Q: What does r²SCAN+rVV10 give for the antiperovskite Ti3AlC(100)/rock-salt MgO(100) interface?
A: The minimum atom–atom distance between film and substrate is 2.19 Å and the dipole-induced potential shift at the interface is 2.55 eV.

Q: What does r²SCAN+rVV10 give for Fm-3m Pd(100) on Fm-3m LaS(100)?
A: The work of interfacial separation is 2.94 J/m^2, the minimum atom–atom distance between film and substrate is 2.48 Å and the contact potential difference V_CPD is 3.09 eV.

Task: estimate the r²SCAN+rVV10 with HSE06 band edges result for cubic NaCl(100) deposited on cubic AgBr(100).
Answer: valence band lineup (NaCl measured from AgBr) -2.25 eV and conduction band lineup (NaCl measured from AgBr) 2.49 eV

Task: estimate the r²SCAN+rVV10 result for the hexagonal TaB2(10-11)/olivine-type BeAl2O4(010) interface.
Answer: minimum atom–atom distance between film and substrate 2.08 Å and dipole-induced potential shift at the interface 0.496 eV